HfNbCr4 [F-43m] by DFT-PBEsol -> Poisson's ratio from the Hill-averaged bulk and shear moduli 0.339, longitudinal wave speed cL in a polycrystal 5.931 km/s, vt (polycrystal) 2.931 km/s, Debye temperature from elastic wave velocities 407.4 K
WCo4Pt [F-43m] by PET-OMat-S (machine-learned potential) -> Poisson's ratio from the Hill-averaged bulk and shear moduli 0.277, longitudinal wave speed cL in a polycrystal 4.617 km/s, vt (polycrystal) 2.565 km/s, Debye temperature from elastic wave velocities 370.5 K
Fe2GaGe [Fm-3m] by MACE-MPA-0 (machine-learned potential) -> Poisson's ratio from the Hill-averaged bulk and shear moduli 0.316, longitudinal wave speed cL in a polycrystal 4.994 km/s, vt (polycrystal) 2.590 km/s, Debye temperature from elastic wave velocities 376.4 K
WCo4Cu [F-43m] by PET-OMat-S (machine-learned potential) -> Poisson's ratio from the Hill-averaged bulk and shear moduli 0.313, longitudinal wave speed cL in a polycrystal 5.358 km/s, vt (polycrystal) 2.798 km/s, Debye temperature from elastic wave velocities 412.1 K